Calculations on SrWO3 (Pm-3m) (on the lattice of BaWO3) with PBEsol yield a Voigt-Reuss-Hill Poisson ratio ν_VRH of 0.319, an aggregate compressional wave velocity V_P of 5.812 km s⁻¹, an aggregate shear-wave velocity V_S of 2.997 km s⁻¹ and a Debye temperature Θ_D from the average sound velocity of 424.6 K.